Calculated properties

According to DD-RSH-CAM with spin-orbit coupling, Zr₁₃Mg₄O₃₀ (space group P-1, #2) has a theoretical energy band gap of 6.59 eV.